First-principles data

crystal	symmetry	functional	result
MnPdAl2	P4/mmm	r²SCAN	CIE L* 69; CIELAB a* -1; colour coordinate b* -4; chroma C* 5
As$_2$Mg$_2$MnRu	Ibam	r²SCAN	minimum manganese–arsenic bond distance d$_{min}$ 2.54 angstrom; minimum ruthenium–arsenic bond distance d$_{min}$ 2.56 angstrom; minimum magnesium–arsenic bond distance d$_{min}$ 2.68 angstrom